{"compound": "Sc5PtAu4", "space_group": "P4/mmm", "system": "Ti substituting for Sc (site 2 of 3), 1 in 20", "method": "r2SCAN+SOC", "electronic density of states near the Fermi level (within about 0.4 eV) [states/eV per atom]": 0.722}
{"compound": "ZrScP2", "space_group": "R-3m", "system": "Ti-for-Zr substitution (Ti_Zr), 1 in every 7 substituted", "method": "OFR2", "electronic density of states near the Fermi level (within about 0.4 eV) [states/eV per atom]": 0.394}
{"compound": "CoRh2ScC", "space_group": "P4/mmm", "system": "Cu-for-Rh substitution (Cu_Rh), 1 in every 12 substituted", "method": "vdW-DF3-opt2", "electronic density of states near the Fermi level (within about 0.4 eV) [states/eV per atom]": 0.452}
{"compound": "PtPd6Ag", "space_group": "P4/mmm", "method": "HSE06 hybrid DFT", "electronic density of states near the Fermi level (within about 0.4 eV) [states/eV per atom]": 1.091}
{"compound": "Y5Si3", "space_group": "P63/mcm", "system": "Pd substituting for Y (8-fold site), 5% Pd", "method": "DFT (PBEsol)", "remark": "doubtful: this method may have relaxed the cell to another structure than the given one", "electronic density of states near the Fermi level (within about 0.4 eV) [states/eV per atom]": 0.674}
{"compound": "Bi2MnSc6", "space_group": "P-62m", "method": "HSE12s", "electronic density of states near the Fermi level (within about 0.4 eV) [states/eV per atom]": 0.599}
{"compound": "ZnNi9Si2", "space_group": "P4/mmm", "system": "neutral Zn-on-Si antisite defect (Zn_Si), supercell of 48 atoms", "method": "r2SCAN meta-GGA", "electronic density of states near the Fermi level (within about 0.4 eV) [states/eV per atom]": 0.659, "near-EF spin polarization [%]": -45.81, "cell spin magnetic moment [μ_B]": 10.31, "maximum spin magnetic moment on a single atom [μ_B]": 0.478}
{"compound": "2H-niobium(IV) selenide", "system": "Br-for-Se substitution (Br_Se), 1 in every 16 substituted", "method": "rVV10", "electronic density of states near the Fermi level (within about 0.4 eV) [states/eV per atom]": 0.660}
{"compound": "In6Mg2Sr", "space_group": "Immm", "method": "r2SCAN+D3(BJ)", "electronic density of states near the Fermi level (within about 0.4 eV) [states/eV per atom]": 0.312}
{"compound": "NiCoMo2Si2", "space_group": "R3m", "method": "DFT-LDA", "electronic density of states near the Fermi level (within about 0.4 eV) [states/eV per atom]": 1.071}
{"compound": "Pt5Pd2Zn", "space_group": "Pbam", "system": "Mn substituting for Pt (site 3 of 3), 10% Mn", "method": "r2SCAN meta-GGA", "electronic density of states near the Fermi level (within about 0.4 eV) [states/eV per atom]": 0.874, "near-EF spin polarization [%]": -0.39, "cell spin magnetic moment [μ_B]": 5.487, "maximum spin magnetic moment on a single atom [μ_B]": 4.163}
{"compound": "TiNb5Al2C4", "space_group": "P-3m1", "system": "neutral Al-on-C antisite (next to 6 Nb), 48-atom cell", "method": "SG4", "electronic density of states near the Fermi level (within about 0.4 eV) [states/eV per atom]": 0.308}
{"compound": "SrAgSi", "space_group": "I-4m2", "method": "r2SCAN+SOC", "electronic density of states near the Fermi level (within about 0.4 eV) [states/eV per atom]": 0.521}
{"compound": "Li8TaO6", "space_group": "R-3", "system": "S substituting for O, 16.7% S", "method": "DFT-LDA", "electronic density of states near the Fermi level (within about 0.4 eV) [states/eV per atom]": 0.300}
{"compound": "Al3NiCoRh", "space_group": "P4mm", "method": "DFT (PBEsol)", "electronic density of states near the Fermi level (within about 0.4 eV) [states/eV per atom]": 0.417, "near-EF spin polarization [%]": 7.58, "maximum spin magnetic moment on a single atom [μ_B]": 0.458}
{"compound": "Al9MoNb2", "space_group": "C2/m", "system": "neutral Mo-on-Al antisite defect (Mo_Al) (site 3 of 5), supercell of 36 atoms", "method": "r2SCAN meta-GGA", "electronic density of states near the Fermi level (within about 0.4 eV) [states/eV per atom]": 0.337, "near-EF spin polarization [%]": 4.37, "cell spin magnetic moment [μ_B]": 0.511, "maximum spin magnetic moment on a single atom [μ_B]": 0.404}
{"compound": "AuPt5Mg6", "space_group": "P2/m", "system": "neutral Pt vacancy (V_Pt) (next to 8 Mg and 4 Pt), supercell of 24 atoms", "method": "r2SCAN meta-GGA", "electronic density of states near the Fermi level (within about 0.4 eV) [states/eV per atom]": 0.265}
{"compound": "Ni9Si2Sb", "space_group": "P4/mmm", "system": "neutral Sb-on-Si antisite defect (Sb_Si), supercell of 48 atoms", "method": "DFT (PBEsol)", "remark": "doubtful: the average over energy may be far from the value at the Fermi level itself, and can even change the other way", "electronic density of states near the Fermi level (within about 0.4 eV) [states/eV per atom]": 0.591}
{"compound": "HgAgF6", "space_group": "P-1", "system": "neutral interstitial Hg (Hg_i), supercell of 32 atoms", "method": "r2SCAN meta-GGA", "remark": "doubtful: the average over energy may be far from the value at the Fermi level itself, and can even change the other way", "electronic density of states near the Fermi level (within about 0.4 eV) [states/eV per atom]": 0.219}
{"compound": "In5AlN2As4", "space_group": "P3m1", "system": "neutral In vacancy (site 4 of 5), 36-atom cell", "method": "DFT-LDA", "electronic density of states near the Fermi level (within about 0.4 eV) [states/eV per atom]": 0.233}
{"compound": "Mo3Zr3N4", "space_group": "R32", "system": "neutral interstitial N (N_i), supercell of 40 atoms", "method": "HSE06 hybrid DFT", "electronic density of states near the Fermi level (within about 0.4 eV) [states/eV per atom]": 0.342}
{"compound": "HgLiRbKF6", "space_group": "F-43m", "method": "DFT-LDA", "electronic density of states near the Fermi level (within about 0.4 eV) [states/eV per atom]": 0.452, "Voigt–Reuss–Hill shear modulus [GPa]": 26.51, "Young's modulus (Voigt–Reuss–Hill average) [GPa]": 69.54, "highest Γ-point phonon frequency of the simulation cell [cm-1]": 477.6, "Hill-averaged Poisson ratio": 0.312, "polycrystalline P-wave velocity [km s⁻¹]": 4.250}
{"compound": "h-Al2Ti", "method": "optPBE-vdW", "electronic density of states near the Fermi level (within about 0.4 eV) [states/eV per atom]": 0.490}
{"compound": "CrTi4CN4", "space_group": "R-3m", "system": "neutral N-on-C antisite defect (N_C), supercell of 40 atoms", "method": "r2SCAN meta-GGA", "electronic density of states near the Fermi level (within about 0.4 eV) [states/eV per atom]": 0.367, "near-EF spin polarization [%]": -10.37, "cell spin magnetic moment [μ_B]": 8.403, "maximum spin magnetic moment on a single atom [μ_B]": 2.369}
{"compound": "La6Sb5Se", "space_group": "C2/m", "system": "K-for-La substitution (K_La) (site 1 of 2), 1 in every 18 substituted", "method": "DFT-LDA", "electronic density of states near the Fermi level (within about 0.4 eV) [states/eV per atom]": 0.200}
{"compound": "Nb3Hf2C5", "space_group": "C2/m", "system": "W-for-Nb substitution (W_Nb) (site 2 of 2), 1 in every 9 substituted", "method": "HSE06 hybrid DFT", "electronic density of states near the Fermi level (within about 0.4 eV) [states/eV per atom]": 0.231}
{"compound": "ordered Hf0.75Zr0.25Se0.75Te1.25", "space_group": "P3m1", "system": "neutral Se vacancy (V_Se) (site 1 of 3), supercell of 48 atoms", "method": "rVV10", "electronic density of states near the Fermi level (within about 0.4 eV) [states/eV per atom]": 0.327}
{"compound": "Pt3TaSe8", "space_group": "P-3m1", "system": "neutral Pt vacancy (V_Pt) (site 1 of 2), supercell of 36 atoms", "method": "r2SCAN+rVV10", "electronic density of states near the Fermi level (within about 0.4 eV) [states/eV per atom]": 0.424}
{"compound": "LaPt2Ag3", "space_group": "P6/mmm", "system": "neutral La vacancy, 36-atom cell", "method": "HSE12s", "electronic density of states near the Fermi level (within about 0.4 eV) [states/eV per atom]": 0.274}
{"compound": "PdNiSr6Ca2", "space_group": "Amm2", "method": "r2SCAN meta-GGA", "electronic density of states near the Fermi level (within about 0.4 eV) [states/eV per atom]": 0.678}
{"compound": "PtNiSb4", "space_group": "P2/m", "system": "neutral Pt-on-Sb antisite (next to 2 Ni, 1 Pt and 1 Sb), 24-atom cell", "method": "HSE06 hybrid DFT", "electronic density of states near the Fermi level (within about 0.4 eV) [states/eV per atom]": 0.299}
{"compound": "AlPdTi", "space_group": "P6_3/mmc", "method": "r2SCAN meta-GGA", "electronic density of states near the Fermi level (within about 0.4 eV) [states/eV per atom]": 0.688}